DFT results

Q: What does r2SCAN meta-GGA give for Sc2InGa2 (P4/mbm)?
A: The DOS(E_F) is 0.55 per eV per atom.

Task: estimate the r2SCAN meta-GGA result for Ce2Zn5Sn (Cmcm).
Answer: DOS(E_F) 0.59 per eV per atom